- YScGa4N6 in Cm, +1.2% biaxial strain in the (001) plane: GLLB-SC CBM effective mass 0.38 m0
- trigonal In3GaTe2Se2 in No. 156: r2SCAN+D3(BJ) CBM effective mass 0.08 m0
- sinoite (Si2N2O), ε_biax = -0.5% in the (001) plane: DFT (PBE) CBM effective mass 0.45 m0
- orthorhombic MgGeSb2 in No. 33: DFT (PBE) (remark: doubtful: the gap is so narrow that the bands may be inverted) CBM effective mass 0.03 m0
- trigonal ordered Sc0.5Ga0.5N in No. 156: DFT (PBEsol) CBM effective mass 0.21 m0
- orthorhombic CuBiO2 in No. 71, -2.25% biaxial strain in (010), no Poisson relaxation: r2SCAN meta-GGA CBM effective mass 0.36 m0
- trigonal ordered Rb0.5Li0.5S in No. 156: DFT (PBE) CBM effective mass 0.51 m0
- Zr3Cl4F2, 2D sheet, -1.5% in-plane uniaxial strain perpendicular to the shortest lattice vector: PW91 (remark: doubtful) CBM effective mass 1.03 m0
- monoclinic Ge4SSe2Te in No. 6: DFT-LDA CBM effective mass 0.25 m0
- tetragonal CdSnO2 in No. 129: DFT-LDA CBM effective mass 0.45 m0
- monoclinic Cd3HgS3Se in No. 6: PBE+D3 CBM effective mass 0.08 m0
- 8H-ZnS in P63mc: r2SCAN meta-GGA CBM effective mass 0.20 m0; vs experiment: ZnS (phase not stated): electron mass = 0.28 m_e (at Γ)
- GeSi3O8 in C2/m, +1% biaxial strain in the (100) plane: PBE+D3(BJ) CBM effective mass 0.43 m0
- cubic ZnSO4 in No. 216: DFT (PBE) CBM effective mass 0.50 m0
- orthorhombic ZrSiO4 in No. 51: r2SCAN meta-GGA CBM effective mass 0.95 m0
- orthorhombic BaSrZr2O6 in No. 25, +2.4% strain along [001], no Poisson relaxation: DFT-LDA CBM effective mass 0.59 m0